Computed values

With DFT (r2SCAN), we obtain for Ru₃Cu (Pmmm) a V/N of 13.1 A^3/atom.
Calculations on HfTaB2 (Amm2) with RPA@r2SCAN yield a formation energy per atom of -0.80 eV atom⁻¹.
With GAM, we obtain for CdZn₄SSe₄ (R3m) a formation energy per atom of -0.54 eV atom⁻¹.
Calculations on Si₄GePt₃ (R3) with BLYP yield a density of electronic states g(E) within roughly 0.2 eV on either side of the Fermi level of 0.285 states/eV per atom.
Calculations on delafossite AgAlO₂ (R3̄m) with DFT (r2SCAN) yield a formation energy per atom of -2.23 eV atom⁻¹.
Calculations on CuGe₂Sb₃ (Imm2) with DFT (r2SCAN) (remark: metallic, and in good metals electrons carry most of the heat; the lattice part leaves out scattering by electrons, so may be too high) yield a frequency of the lowest Γ-point optical mode (negative values denote imaginary frequencies) of 54.13 cm⁻¹, an average lattice thermal conductivity at 300 K of 17.05 W/m-K and a Tr(κ_L)/3 at 300 K with zero isotopic mass variance of 17.48 W/m-K.
With TASK, we obtain for FrPdSe₂ (Cmcm) a calculated band gap E_g of 0.00 eV.
With DFT-PBEsol, we obtain for GaAl₄As₅ (I4̄m2) (remark: doubtful) an electron effective mass m* of 0.32 m0.
With DFT (r2SCAN), we obtain for CuF₃ (P6₃22) ((101̄0) biaxial strain, ε = -2%) a calculated band gap E_g of 0.00 eV.
With DFT (LDA), we obtain for Au₃Cu (Pm3̄m) ((110) biaxial strain, ε = -1%) a strain energy per atom of 1.470 meV per atom and a direction-averaged in-plane stress σ_ip (positive for tension) of -1.786 GPa.
Calculations on Sc4SSeTe4 (Pm) with rev-vdW-DF2 (remark: doubtful: it includes the strain energy of another functional's geometry) yield a formation energy per atom of -1.39 eV atom⁻¹.
With DFT-PBEsol, we obtain for Cu₃AgGe₂Se₂Te₄ (P1) a Hill-averaged shear modulus G_H of 18.90 GPa, an isotropic Young's modulus in the Voigt–Reuss–Hill (VRH) scheme of 51.12 GPa, a maximum phonon frequency at Γ (simulation cell) of 231.4 cm⁻¹, a mixing energy relative to Ag₂GeSeTe₂ and Cu₂GeSeTe₂ in the Cmc21 structure of 3.061 meV per atom, a ν_H of 0.352 and a longitudinal sound velocity v_l (polycrystalline) of 3.700 km/s.
Calculations on CdTe (R3m) with DFT (r2SCAN) yield a frequency of the lowest Γ-point optical mode (negative values denote imaginary frequencies) of 24.24 cm⁻¹.
Calculations on NiWO4 (P2/c) with LDA+U (remark: not the ground state) yield a total magnetic moment per atom of 0.33 Bohr magnetons per atom.
With r2SCAN+D3(BJ), we obtain for LiCa₂NS (P4/mmm) a photon energy at which the absorption coefficient reaches 10 μm⁻¹ of 3.068 eV, a reflectance R at λ = 589 nm of 18.77 %, a n at 589 nm of 2.526, a k (589 nm) of 0.077, a n at 193 nm of 1.997 and a k (193 nm) of 1.307.
With DFT (r2SCAN), we obtain for BaLuO₆I (P312) a calculated E_g^dir of 2.974 eV.
With r2SCAN+rVV10, we obtain for La₆Zr₃O₂ (I4/mmm) a formation energy per atom of -0.62 eV atom⁻¹.
With DFT (r2SCAN), we obtain for Ca₅Mg₃Si₄ (P4̄3m) a maximum phonon frequency at Γ (simulation cell) of 291.1 cm⁻¹ and a mixing energy relative to Mg₂Si and Ca₂Si in the Fm3̄m structure of 4.566 meV per atom.
Calculations on AgCuHgSnSe₄ (I4̄) with PET-OMAD-S (machine-learned potential) yield a frequency of the lowest Γ-point optical mode (negative values denote imaginary frequencies) of 26.48 cm⁻¹, an average lattice thermal conductivity at 300 K of 0.908 W/m-K, a κ_L perpendicular to c at 300 K of 0.940 W/m-K, a lattice thermal conductivity κ_L along c at 300 K of 0.842 W/m-K and a Tr(κ_L)/3 at 300 K with zero isotopic mass variance of 0.910 W/m-K.
Calculations on KYIn₂I₂Cl₄ (P1) with BEEF-vdW yield a V/N of 39.7 A^3/atom.
With DFT (r2SCAN), we obtain for Nb₇Au (P4/mmm) an a of 6.521 Å, a cell length c of 3.369 Å, a D_calc of 9.821 g cm⁻³ and a ⟨d_NN⟩ of 2.834 Å.
With DFT-PBEsol, we obtain for VMn₂Al (Fm3̄m) (remark: doubtful) a V/N of 11.8 A^3/atom.
Calculations on Ba4SrTe5 (R-3m) (+1.2% uniaxial strain along [0001]) with DFT-PBEsol yield a frequency of the lowest Γ-point optical mode (negative values denote imaginary frequencies) of 35.51 cm⁻¹.
With rVV10, we obtain for InGa₃Te₂Se₂ (R3m) a Hill-averaged shear modulus G_H of 15.62 GPa, an isotropic Young's modulus in the Voigt–Reuss–Hill (VRH) scheme of 39.52 GPa, an elastic stiffness c11 of 66.57 GPa, an elastic stiffness c12 of 19.67 GPa, an elastic stiffness c13 of 13.98 GPa and an elastic stiffness c33 of 36.31 GPa.
With DFT (r2SCAN), we obtain for MgZrCo (Cmcm) (under 3 GPa) (remark: without LO-TO splitting) a highest Γ-point phonon frequency of 297 cm⁻¹.
When PbZrO3 (Pbam) is measured, the static permittivity is 200 (ceramic, at 1 MHz). Calculations on PbZrO3 (P21/m) with DFT-PBEsol yield a static dielectric constant κ of 31.2.
With EAM (force field), we obtain for Mo₃Cu (P2/m) a Hill-averaged shear modulus G_H of 92.21 GPa, an isotropic Young's modulus in the Voigt–Reuss–Hill (VRH) scheme of 235.5 GPa, a ν_H of 0.277, a longitudinal sound velocity v_l (polycrystalline) of 5.588 km/s, a transverse sound velocity v_t of the polycrystalline aggregate of 3.104 km/s and a θ_D from the mean sound velocity of 415.1 K.
With DFT (r2SCAN), we obtain for Sc₂Cu₂GeSn (P3m1) (remark: doubtful) a ρ(300 K) of 25.0 μΩ cm.
With DFT (r2SCAN), we obtain for Cs₂LiScCl₆ (Fm3̄m) (under 1 GPa) a frequency of the lowest Γ-point optical mode (negative values denote imaginary frequencies) of 60.35 cm⁻¹, an average ε_∞ of 3.043, a long-wavelength index of refraction (isotropic average) of 1.745 and an optical birefringence (extraordinary minus ordinary) of 0.000.
With PBE0, we obtain for MgGaAsO (Pca21) a calculated band gap E_g of 2.42 eV.
With MVS, we obtain for KLiCdO₂ (P3m1) a harmonic mean of the directional hole effective masses of 1.175 m0.
With DFT (r2SCAN), we obtain for Ba₂SrZn₂ (P3̄m1) a formation energy per atom of -0.10 eV atom⁻¹.